DFT results

Q: What does r²SCAN+U fit to orders, Monte Carlo give for VCrO₃ (R-3) (transition: Néel)?
A: The Néel temperature by the fit to orders is 144 K.
Measurements on VCrO3 (phase not stated) find a Néel temperature of 163 K (approximate).

Q: What does r²SCAN+rVV10 give for Sc₃Si₄Bi₃ (P-62m)?
A: The magnetic moment is 0.00 μB/atom.

Task: estimate the r2SCAN meta-GGA result for In₂RhCo₃Ti₂ (P-4m2).
Answer: calculated band gap 0.00 eV

Task: estimate the r²SCAN+U+rVV10 result for TiSbO₅C (Cm).
Answer: magnetic moment 0.00 μB/atom

Task: estimate the G₀W₀@HSE06 with spin-orbit coupling result for Bi₂In₄BaNa₂Sb₂ (R-3m) (start: HSE06).
Answer: margin of the class by G0W0 0.42 eV, inversion energy by G0W0 (negative if inverted) -0.65 eV and lasting inversion energy by G0W0 -0.42 eV

Q: What does r²SCAN+rVV10 give for V₂MgSe₄ (P-3m1) (remark: the magnetic order is undecided)?
A: The magnetic moment is 0.00 μB/atom.

Q: What does r2SCAN meta-GGA give for GaHfN (P3m1)?
A: The volume is 14.4 Å³/atom.

Task: estimate the r2SCAN meta-GGA result for AlFe₃ZrY (P6₃mc).
Answer: bulk modulus 104 GPa

Task: estimate the r2SCAN meta-GGA result for CoNiNa₂O₄ (P2/c).
Answer: volume 9.5 Å³/atom

Q: What does r2SCAN meta-GGA give for α-PbO2-type titanium(IV) oxide?
A: The formation energy is -3.33 eV/atom.
In the lab, TiO2 (tetragonal (γ)) shows a formation enthalpy of -944 kJ/mol (298 K).

Task: estimate the r2SCAN meta-GGA result for SrNiAg (Cmcm) (remark: the magnetic order is undecided).
Answer: magnetic moment 0.00 μB/atom

Q: What does r²SCAN+U give for TiAlSc₁₆Fe₃Cu₁₅O₃₈N (Cm)?
A: The volume is 12.3 Å³/atom.

Task: estimate the r²SCAN+rVV10 result for Bi₂Ba₂O₇ (Imma).
Answer: magnetic moment 0.00 μB/atom

Task: estimate the G₀W₀@HSE06 with spin-orbit coupling result for TlAsTe₂ (R-3m).
Answer: inversion energy by G0W0 (negative if inverted) 0.43 eV, margin of the class by G0W0 0.43 eV and lasting inversion energy by G0W0 0.43 eV

Q: What does r²SCAN+rVV10 give for NbHgSe₃ (C2)?
A: The formation energy is -0.63 eV/atom.

Task: estimate the HSE06 hybrid DFT result for MnCH₃PO₃·H₂O (Pnma).
Answer: calculated band gap 5.14 eV